Calculated properties

[r²SCAN+rVV10] Pt₃La₄Te [Cmcm, orthorhombic]: compression modulus = 77 GPa
[r²SCAN+rVV10] In5As3Se3 [Pmm2]: compression modulus = 39 GPa
[r²SCAN+rVV10] In₂AgAsS₂ [Cc, monoclinic]: compression modulus = 59 GPa
[r²SCAN] LaRbO₂ [R3̄m, rhombohedral]: compression modulus = 71 GPa